DFT results

* fluorinated monoclinic ZrO2(-111) (restructured, F-bearing) after a surface uptake of 3.0 HF nm⁻², 1.33 nm² surface cell: r2SCAN+rVV10 (remark: a rebuilt layer, which a real surface needn't reach; from a provisional projection) back-bond strength as mean ICOHP before modification, O–Zr bonds that stay intact at surface O bonding to 1 added H -4.63 eV, ICOHP_avg,after of retained O–Zr back bonds for surface O coordinated by 1 added H -3.20 eV